First-principles data

At the DFT (r2SCAN) level, F1 Li1 Nb2 O6 Yb1 in I-4m2 shows a ħω_p of 1.63 eV, a Fermi-surface rms average of vF of 1.32 ×10⁵ m/s, a ρλ of 63.1 ×10⁻¹⁶ Ω m², a minimum plasma frequency of 0.10 eV, a plasma frequency along the direction where it is highest of 1.99 eV and a ρ0λ along the best axis of 42.5 ×10⁻¹⁶ Ω m².
According to DFT (r2SCAN), PuGa2 in P6/mmm has a ħω_p of 3.35 eV, a Fermi-surface rms average of vF of 3.61 ×10⁵ m/s, a ρλ of 17.6 ×10⁻¹⁶ Ω m², a minimum plasma frequency of 3.34 eV, a plasma frequency along the direction where it is highest of 3.37 eV and a ρ0λ along the best axis of 17.3 ×10⁻¹⁶ Ω m².
According to DFT (r2SCAN), Al3 Au2 Ca2 in C2/m has a ħω_p of 4.63 eV, a Fermi-surface rms average of vF of 5.79 ×10⁵ m/s, a ρλ of 14.9 ×10⁻¹⁶ Ω m², a minimum plasma frequency of 3.88 eV, a plasma frequency along the direction where it is highest of 5.19 eV and a ρ0λ along the best axis of 13.1 ×10⁻¹⁶ Ω m².
According to DFT (r2SCAN), LiIr3 in Imm2 has a ħω_p of 6.21 eV, a Fermi-surface rms average of vF of 5.61 ×10⁵ m/s, a ρλ of 7.73 ×10⁻¹⁶ Ω m², a minimum plasma frequency of 4.78 eV, a plasma frequency along the direction where it is highest of 7.77 eV and a ρ0λ along the best axis of 5.52 ×10⁻¹⁶ Ω m².
According to DFT (r2SCAN), CaScZn4 in F-43m has a ħω_p of 4.85 eV, a Fermi-surface rms average of vF of 6.06 ×10⁵ m/s and a ρλ of 13.0 ×10⁻¹⁶ Ω m².
According to DFT (r2SCAN), As1 Rh2 Sn1 in P2₁/c has a ħω_p of 1.95 eV, a Fermi-surface rms average of vF of 3.88 ×10⁵ m/s, a ρλ of 54.0 ×10⁻¹⁶ Ω m², a minimum plasma frequency of 1.48 eV, a plasma frequency along the direction where it is highest of 2.63 eV and a ρ0λ along the best axis of 33.4 ×10⁻¹⁶ Ω m².
At the DFT (r2SCAN) level, Co9 La1 Zr2 in R-3m shows a ħω_p of 2.53 eV, a Fermi-surface rms average of vF of 1.97 ×10⁵ m/s, a ρλ of 18.4 ×10⁻¹⁶ Ω m², a minimum plasma frequency of 2.44 eV, a plasma frequency along the direction where it is highest of 2.70 eV and a ρ0λ along the best axis of 17.4 ×10⁻¹⁶ Ω m².
At the DFT (r2SCAN) level, B3 Fe2 in P6₃/mmc shows a ħω_p of 3.24 eV, a Fermi-surface rms average of vF of 3.45 ×10⁵ m/s, a ρλ of 17.3 ×10⁻¹⁶ Ω m², a minimum plasma frequency of 2.82 eV, a plasma frequency along the direction where it is highest of 3.43 eV and a ρ0λ along the best axis of 15.0 ×10⁻¹⁶ Ω m².
At the DFT (r2SCAN) level, Nb2MoRh in P4/mmm shows a ħω_p of 5.64 eV, a Fermi-surface rms average of vF of 5.00 ×10⁵ m/s, a ρλ of 8.34 ×10⁻¹⁶ Ω m², a minimum plasma frequency of 5.52 eV, a plasma frequency along the direction where it is highest of 5.88 eV and a ρ0λ along the best axis of 7.60 ×10⁻¹⁶ Ω m².
According to DFT (r2SCAN), In1 Sc6 Zn2 in Immm has a ħω_p of 1.71 eV, a Fermi-surface rms average of vF of 1.86 ×10⁵ m/s, a ρλ of 33.9 ×10⁻¹⁶ Ω m², a minimum plasma frequency of 0.98 eV, a plasma frequency along the direction where it is highest of 2.36 eV and a ρ0λ along the best axis of 19.6 ×10⁻¹⁶ Ω m².
According to DFT (r2SCAN), Si3 Y4 in I-43d has a ħω_p of 0.65 eV, a Fermi-surface rms average of vF of 2.71 ×10⁵ m/s and a ρλ of 419 ×10⁻¹⁶ Ω m².
At the DFT (r2SCAN) level, Nb2 Ru2 Y1 in I4/mmm shows a ħω_p of 3.56 eV, a Fermi-surface rms average of vF of 4.01 ×10⁵ m/s, a ρλ of 16.2 ×10⁻¹⁶ Ω m², a minimum plasma frequency of 3.48 eV, a plasma frequency along the direction where it is highest of 3.60 eV and a ρ0λ along the best axis of 16.1 ×10⁻¹⁶ Ω m².
At the DFT (r2SCAN) level, Ti2Au6In in C2/m shows a ħω_p of 2.84 eV, a Fermi-surface rms average of vF of 3.87 ×10⁵ m/s, a ρλ of 24.7 ×10⁻¹⁶ Ω m², a minimum plasma frequency of 2.45 eV, a plasma frequency along the direction where it is highest of 3.21 eV and a ρ0λ along the best axis of 19.3 ×10⁻¹⁶ Ω m².
At the DFT (r2SCAN) level, MnPd4In3 in P4/mmm shows a ħω_p of 6.99 eV, a Fermi-surface rms average of vF of 9.35 ×10⁵ m/s, a ρλ of 9.55 ×10⁻¹⁶ Ω m², a minimum plasma frequency of 6.84 eV, a plasma frequency along the direction where it is highest of 7.07 eV and a ρ0λ along the best axis of 9.30 ×10⁻¹⁶ Ω m².
At the DFT (r2SCAN) level, CaLaZn2 in Fm-3m shows a ħω_p of 4.62 eV, a Fermi-surface rms average of vF of 5.39 ×10⁵ m/s and a ρλ of 13.3 ×10⁻¹⁶ Ω m².
At the DFT (r2SCAN) level, hexagonal VB₂ shows a ħω_p of 6.17 eV, a Fermi-surface rms average of vF of 5.30 ×10⁵ m/s, a ρλ of 7.28 ×10⁻¹⁶ Ω m², a minimum plasma frequency of 5.81 eV, a plasma frequency along the direction where it is highest of 6.83 eV and a ρ0λ along the best axis of 6.18 ×10⁻¹⁶ Ω m².